DFT (PBEsol) predicts that the (11-20) surface of YScCu2Ga2 (P-3m1) (8.5 Å film) has an electronic density of states near the Fermi level (within about 0.2 eV) of 0.772 states/eV per atom.
optPBE-vdW gives a BaPdAg2In4(10-10) slab (R-3m) (6.7 Å thick) an electronic density of states near the Fermi level (within about 0.2 eV) of 0.452 states/eV per atom.
r2SCAN meta-GGA predicts that the (010) surface of La2Mn2CGe2 (C2/m) (6.1 Å film) has an electronic density of states near the Fermi level (within about 0.2 eV) of 0.432 states/eV per atom, a spin polarization near the Fermi level of 35.71 % and a largest local spin magnetic moment μ_spin of 3.224 Bohr magnetons.
DFT (PBEsol) gives a slab model of the (100) surface of TiIrAu (~13 Å thick, indexed on the ordered crystal's axes, outermost Au replaced by Ag) an electronic density of states near the Fermi level (within about 0.2 eV) of 0.666 states/eV per atom.
SG4 gives Ag8Al (I4/mmm) an electronic density of states near the Fermi level (within about 0.2 eV) of 0.282 states/eV per atom.
HSE06 hybrid DFT gives a Sc6PtSe2(10-10) slab (P-62m) (12.9 Å thick) an electronic density of states near the Fermi level (within about 0.2 eV) of 0.747 states/eV per atom.
DFT (PBEsol) predicts that a HfRhCoGa(110) slab (F-43m) (6.5 Å thick) has an electronic density of states near the Fermi level (within about 0.2 eV) of 0.651 states/eV per atom and a largest local spin magnetic moment μ_spin of 0.000 Bohr magnetons.
BEEF-vdW gives a Zr2ZnIn(100) slab (I4/mmm) (4.3 Å thick) an electronic density of states near the Fermi level (within about 0.2 eV) of 1.830 states/eV per atom.
DFT (PBEsol) gives the (10-10) surface of MgLaPd2Ge2 (P-3m1) (7.5 Å film) an electronic density of states near the Fermi level (within about 0.2 eV) of 0.603 states/eV per atom.
r2SCAN meta-GGA predicts that CePdSb (P63/mmc) has an electronic density of states near the Fermi level (within about 0.2 eV) of 0.295 states/eV per atom, a spin polarization near the Fermi level of 75.61 % and a largest local spin magnetic moment μ_spin of 0.979 Bohr magnetons. Experiment gives CePdSb (phase not stated) an ordered moment of 0.9 μB (for Ce, low temperature).
r2SCAN meta-GGA gives a sheet of PdNb2S2Se4 (C2/m) (2 layers) an electronic density of states near the Fermi level (within about 0.2 eV) of 0.156 states/eV per atom.
DFT (PBEsol) predicts that a Ti4C2PSe(11-20) slab (P-6m2) (4.8 Å thick) has an electronic density of states near the Fermi level (within about 0.2 eV) of 0.627 states/eV per atom.
HISS+SOC gives a HfCuGe2(100) slab (P4/nmm) (7.5 Å thick) an electronic density of states near the Fermi level (within about 0.2 eV) of 0.444 states/eV per atom.
r²SCAN+rVV10 gives PdV2Te6 (C2/m) an electronic density of states near the Fermi level (within about 0.2 eV) of 0.615 states/eV per atom, a spin polarization near the Fermi level of 55.57 % and a largest local spin magnetic moment μ_spin of 1.832 Bohr magnetons.
DFT (PBEsol) predicts that the (100) surface of Rh2Ge (Pnma) (10.8 Å film) has an electronic density of states near the Fermi level (within about 0.2 eV) of 0.886 states/eV per atom.
v2-sregTM predicts that a TiWN(110) slab (I41md) (4.5 Å thick) has an electronic density of states near the Fermi level (within about 0.2 eV) of 0.904 states/eV per atom.
HSE06 hybrid DFT gives an Au4Al(001) slab (P213) (6.9 Å thick) (remark: doubtful) an electronic density of states near the Fermi level (within about 0.2 eV) of 0.296 states/eV per atom.
DFT (PBEsol) predicts that V2WMo2 (R-3m) has an electronic density of states near the Fermi level (within about 0.2 eV) of 0.579 states/eV per atom, a G_Hill of 98.20 GPa, a Young's modulus (Voigt–Reuss–Hill average) of 261.2 GPa, a c11 of 380.8 GPa, a c12 of 181.7 GPa and a c13 of 206.3 GPa.
r²SCAN+SOC predicts that a Nb5Cu(110) slab (P4/mmm) (4.7 Å thick) has an electronic density of states near the Fermi level (within about 0.2 eV) of 1.231 states/eV per atom.
WC gives a slab model of the (110) surface of CoFe (about 8 Å thick, with manganese in place of the outermost iron) an electronic density of states near the Fermi level (within about 0.2 eV) of 0.810 states/eV per atom, a spin polarization near the Fermi level of -6.23 % and a largest local spin magnetic moment μ_spin of 3.182 Bohr magnetons.
r2SCAN meta-GGA gives a Ti4RhPd(110) slab (P4/mmm) (8.6 Å thick) an electronic density of states near the Fermi level (within about 0.2 eV) of 1.016 states/eV per atom.
MVS gives a Rh5Sn(010) slab (C2/m) (7.8 Å thick) an electronic density of states near the Fermi level (within about 0.2 eV) of 1.660 states/eV per atom.
r2SCAN meta-GGA predicts that a slab model of the (10-11) surface of MgZr2 (≈14-Å-thick layer) has an electronic density of states near the Fermi level (within about 0.2 eV) of 0.791 states/eV per atom.
r2SCAN meta-GGA gives LaRhPtAl2 (P4/nmm) an electronic density of states near the Fermi level (within about 0.2 eV) of 0.506 states/eV per atom.